DFT results

DFT-LDA run on Ag2ZnPbTe4 (space group I-4, #82) finished: bulk modulus B0 = 49 GPa
PET-MAD-S 1.6 (machine-learned potential) run on BaPbTe2 (space group R3m, #160) finished: bulk modulus B0 = 34 GPa